Calculated properties

Task: estimate the LDA result for Bi1 Sb1 Sn1 Te4 in R3m, rhombohedral (remark: without LO-TO splitting).
Answer: highest zone-center phonon frequency 160 cm⁻¹